Simulation summary

InS in F-43m (at 1.5 GPa) was studied in RPA@r2SCAN, where its H − H(I4/mmm) equals 472.0 meV/atom.